First-principles data

compound & symmetry & system & functional & remark & result \\
\hline
GeLi$_2$O$_6$Te & R3 & - & r2SCAN meta-GGA & - & E$_f$ -1.7 eV per atom \\
Li$_2$Rh$_2$U & I4/mmm & - & r2SCAN meta-GGA & the magnetic order is undecided & magnetization M 0.3 μ_B/atom \\
LuO$_4$Ta (001) surface & I4$_1$/a & against: SiC & HSE06, with the vacuum from r²SCAN & - & HSE06 depth of the valence band maximum below the vacuum level 8.74 eV; depth of the HSE06 conduction band minimum below the vacuum level 2.70 eV \\
Mo$_6$S$_8$Zn & P1 & - & r2SCAN meta-GGA & - & E$_f$ -0.8 eV per atom \\
antiperovskite Y3SnC & - & - & r²SCAN+rVV10 & - & magnetization M 0.0 μ_B/atom \\
As$_4$Cs$_6$LaO$_{16}$Sc & P2/m & - & r2SCAN meta-GGA & - & mass density 4.77 g cm⁻³; energy of cohesion 4.63 eV per atom \\
CaDySi2 & Pmmn & - & r2SCAN meta-GGA & 4f moments left out & magnetization M 0.0 μ_B/atom \\
homoepitaxial Ag(100) film grown at 100 ML/s, 425 K and +2% strain & - & - & VASP (PBE) & - & terrace diffusion barrier 0.470 eV; energy barrier for descending a step 0.600 eV; log₁₀(N$_{isl}$/cm⁻²) 12.46; share of the seed surface remaining bare after 1 ML of growth 13.1 %; fraction of atoms that exchange places with seed atoms 0.0 % \\
Br$_2$Mn & P$\bar{3}$m1 & - & r²SCAN+rVV10 & - & magnetization M 0.0 μ_B/atom \\
MAX-phase CGaTa$_2$ & - & - & r2SCAN meta-GGA & - & magnetization M 0.0 μ_B/atom \\
O$_4$PtSn & P2$_1$/c & - & r²SCAN+rVV10 & - & E$_f$ -1.3 eV per atom \\
CuEr2P2 & P6_3/mmc & - & r2SCAN meta-GGA & - & E$_f$ -1.4 eV per atom \\
Ba$_2$CuSi & R3m & - & r2SCAN meta-GGA & - & volume 37 Å3/atom \\
O$_7$S$_2$Sn & P3 & - & r2SCAN meta-GGA & - & volume 14 Å3/atom \\
NTi$_2$Zn (10$\bar{1}$3) surface & P6$_3$/mmc & - & r2SCAN meta-GGA & - & specific surface energy 2.1 J/m^2 \\
IrLa & P4/mmm & - & r²SCAN+rVV10 & - & E$_f$ -0.6 eV per atom \\
Au$_2$Nb (10$\bar{1}$2) surface & P6/mmm & - & r2SCAN meta-GGA & - & specific surface energy 1.7 J/m^2 \\
YScAu & Pnma & (101) surface & r2SCAN meta-GGA & - & WF 3.1 eV \\
O$_4$PSb & P2$_1$/m & - & r2SCAN meta-GGA & - & volume 14 Å3/atom \\
Tb$_2$AlC$_2$H (0001) surface & R$\bar{3}$m & - & r2SCAN meta-GGA & - & specific surface energy 0.5 J/m^2 \\
BrIMn & P2/m & - & r²SCAN+rVV10 & - & E$_f$ -1.0 eV per atom \\
FrO$_3$Sb & R$\bar{3}$ & - & rev-vdW-DF2 & - & magnetization M 0.0 μ_B/atom \\
hole in rutile SnO$_2$ & - & - & our DFT code (PBEsol with a tuned U) & - & self-localisation energy 0.148 eV; energy barrier for hopping 0.394 eV; optical depth (E$_{opt}$) 1.52 eV \\
BaCdF$_6$Sr & P3m1 & - & r2SCAN meta-GGA & - & magnetization M 0.0 μ_B/atom \\